formula  symmetry  functional  remark  net magnetic moment μ [μB/atom]
DyMg7  I4/mmm  r2SCAN  4f moments left out  0.00
MgI2  P4_2/mnm  r2SCAN  -  0.00
Cu5LiRb2Se6  P-4m2  r2SCAN  -  0.00
Sr3PbS4  Pm-3m  r²SCAN+rVV10  -  0.00
Zn7Cu11Pd2  P4/mmm  r2SCAN  -  0.00
NaCl-type SrTe  -  r2SCAN  -  0.00
Sc15Ti16N32  P-4m2  r2SCAN  -  0.00
Ca3Al2Sb4  Pnnm  HSE06  -  0.00
Ir2Tb2Li  Immm  r²SCAN+rVV10  4f moments left out  0.00
Ti7AlLa4Ba4O21N3  P1  r2SCAN  -  0.00
GeB2O5  C2  r2SCAN  -  0.00
NpNaO4  C2/m  r²SCAN+U  -  0.00
Ga2Ca2O5  Ima2  HSE06  -  0.00
ordered In0.25Ga0.75N  P-4m2  r2SCAN  -  0.00
Pd5Co  Cmmm  r2SCAN  -  0.66
LiGa2AsSe2  I-4m2  r²SCAN+rVV10  -  0.00
ordered ScGa0.5Al0.5  Fm-3m  r²SCAN+rVV10  -  0.00
VCu2Te2  R-3m  r²SCAN+rVV10  -  0.00
BeTe  P4_2/mnm  r2SCAN  -  0.00
Hf3NbN4  Pm-3m  r2SCAN  -  0.00
cubic NiO  -  r²SCAN+U  -  0.00
Zr3As2Se2  R-3m  rev-vdW-DF2  -  0.00
Hf2Cu3NaO6  C2/m  r2SCAN  -  0.00
CdCs2GeSe4  I-42m  r²SCAN+rVV10  -  0.00
Al2AgLiNa4F12  R3  r2SCAN  -  0.00
Ta7Ti  R-3m  PBEsol  -  0.00
Sn2SeS  Pmn21  r2SCAN  -  0.00
WSiC2  P6_3/mmc  r2SCAN  -  0.00
YScSiO5  C2/c  HSE06  -  0.00
TiCuO3  Ibca  r²SCAN+U  -  0.00
ordered GeSe0.5S0.5  R-3m  HSE06  -  0.00
BiY2Te  P6_3/mmc  r²SCAN+rVV10  -  0.00